Simulation summary

formula  space group  method  result
ErHBr2  P63/mmc  r²SCAN+D3(BJ)  volume per atom 22 Å³ per atom
CoNi3Cu2  #10  HSE06  computed VBM–CBM gap 0.0 eV
ZrTa3SiGe3Te4  Cm  HSE12s  computed VBM–CBM gap 0.0 eV
Rb4HgP2  #166  HSE06  elastic constant C13 7.32 GPa; elastic constant C33 37.64 GPa; elastic constant C44 5.14 GPa; Poisson's ratio νH in the Hill approximation 0.292; polycrystalline longitudinal sound velocity 2.683 km/s; polycrystalline transverse sound velocity 1.454 km/s